{"compound": "calcium hafnium arsenide CaHfAs2", "space_group": "No. 166", "method": "r2SCAN", "G [GPa]": 55, "Young's modulus of elasticity [GPa]": 134}
{"compound": "Mg6In2N", "space_group": "P4/mmm", "system": "interstitial Cu", "method": "r2SCAN", "binding energy for single-Cu insertion [eV]": -1.41, "V(host + one Cu atom) − V(host) [Å³]": 19.8, "ΔM_tot of the cell on adding one Cu atom [Bohr magnetons]": 0.00}